Formula; Space group; System; Theory; Basal-plane resistivity scaling figure of merit (ρ0λ) [10⁻¹⁶ Ω m²]; ρ × λ parallel to the c axis [10⁻¹⁶ Ω m²]
α-titanium; -; at 4 GPa; DFT (PBEsol); 12.10; 9.378
PtRu2; P-3m1; -; DFT (PBEsol); 3.777; 8.132
distrontium nitride (Sr2N); R-3m; -; DFT (PBE); 26.07; 201.0
CuRu; P-6m2; -; DFT (PBEsol); 4.172; 5.860
BNb2; P-3m1; on the lattice of Nb2C; DFT (PBEsol); 8.362; 14.54
calcium subnitride (Ca2N); R-3m; -; DFT (PBEsol); 21.64; 246.8
NiAs-type ScTe; P63/mmc; -; DFT (PBEsol); 22.46; 12.43
indium metal (In); I4/mmm; at 2 GPa; WC; 6.456; 7.388